At the PBE level, a neutral native selenium interstitial in orthorhombic Cs2Se in Pnma (24-atom cell) shows a computed widest gap near the Fermi level of 1.991 eV and a computed gap between filled and empty levels of 1.991 eV. At the r2SCAN level, a two-dimensional (2D) nanosheet of rhombohedral WSSe in R3m (3 layers) (remark: doubtful) shows an electron affinity of 5.19 eV. At the r2SCAN level, a neutral nitrogen vacancy in θ-TaN in P-6m2 (36-atom cell, Ta-rich) shows a defect formation energy of 2.64 eV. At the PBE+D3(BJ) level, the ilmenite-type SnZnO3(0001) surface in R-3 (4.8 Å film) shows an electron affinity of 4.51 eV. At the PBE level, tin on the indium site in monoclinic H2InCrO4 in Pm (1 in 4) (remark: doubtful: the moment doesn't fit the electron count, so bands are partly filled on this k-mesh) shows a net spin moment of the cell of 11.67 μB and a largest spin moment on one atom of 2.830 μB. At the SevenNet-l3i5 (machine-learned potential) level, the (100) surface of FeB-type HfSi in Pnma (6.8 Å film) shows a surface energy of 2.28 J/m2. According to PBEsol, orthorhombic Ir5Ru3 in Amm2 has a density of states within about 0.4 eV of the Fermi level of 0.993 states/eV per atom. At the PBEsol level, a film with its surfaces parallel to the (001) planes of YN (about 7 Å thick) shows a lattice constant a of 3.433 Å, a mean distance to the nearest neighbour of 2.350 Å and a height between the outermost atoms of 4.730 Å. According to PBE, orthorhombic TaTiO4 in Cmmm has a net moment of 0.12 μB/atom. At the PBE level, neutral antisite aluminum on the antimony sublattice (site 1 of 2) in monoclinic AlAuSb4O12 in P2/m (36-atom cell, from the pure elements) (remark: doubtful) shows a defect formation energy of -3.93 eV. According to r2SCAN, the (110) surface of ScAlN2 in P4/mmm (6.4 Å film) has an electron affinity of 1.98 eV. At the r2SCAN level, monoclinic Ti2ZrGeO8 in Pm shows a mean electron mass of 1.73 m_e. At the PBEsol level, hexagonal ordered NiAs0.5Sb0.5 in P-6m2 shows a computed band gap of 0.00 eV. At the PET-OMAD-S (machine-learned potential) level, Zn substituting for Ag in Ag2Ta2S3Te3 in Amm2 (1 in 6) shows a substitution energy of -0.26 eV. According to MACE-MPA-0 (machine-learned potential), a sheet of HfSeTe in P3m1 (1 layer) (remark: doubtful: it includes the strain energy of another functional's geometry) has an energy of formation of -1.10 eV/atom. At the r²SCAN+rVV10 level, bismuth on the selenium site in orthorhombic PdSe2 in Pbca (1 in 16) shows a lattice constant a of 6.240 Å, a lattice constant b of 6.240 Å, a lattice constant c of 6.240 Å, a mean distance from the doped site to its 4 nearest neighbours of 2.704 Å and a change in volume per atom of 1.672 %. At the PBEsol level, monoclinic GaAlO3 in C2/m shows a lattice constant a of 12.02 Å, a lattice constant b of 2.963 Å, a lattice constant c of 5.728 Å and a β of the conventional cell of 104.2 °. According to PBE, the (101) surface of theta-Al2Cu in I4/mcm (9.4 Å film) has a work function of 4.53 eV. At the optB86b-vdW level, a neutral Ga vacancy (4-fold site) in Ga2Al2GeO8 in Cm (26-atom cell) shows a computed widest gap near the Fermi level of 2.931 eV and a computed gap between filled and empty levels of 0.000 eV. According to HSE06+D3(BJ), the rhombohedral GaAgSbCl(11-20) surface in R3m (6.5 Å film) has an ionization energy of 5.74 eV. According to MS2, a neutral copper interstitial defect in trigonal MoWSTe3 in P3m1 (24-atom cell, from the pure elements) (remark: doubtful: it includes the strain energy of another functional's geometry) has a defect formation energy of 1.21 eV. According to PBE, C substituting for N (site 2 of 3) in YAl7N8 in Cmmm (12.5% C) (remark: doubtful: the moment doesn't fit the electron count, so bands are partly filled on this k-mesh) has a net spin moment of the cell of 0.544 μB and a largest spin moment on one atom of 0.171 μB. At the WC level, neutral antisite silicon on the tin sublattice (site 3 of 3) in rhombohedral ordered Sn0.25Si0.75 in R3 (24-atom cell, Si-rich) (remark: doubtful: it includes the strain energy of another functional's geometry) shows a defect formation energy of 0.58 eV. According to r²SCAN+D3(BJ), a two-dimensional (2D) nanosheet of monoclinic ZnSn5O6 in Pm (1 layer) has a mean electron mass of 1.49 m_e.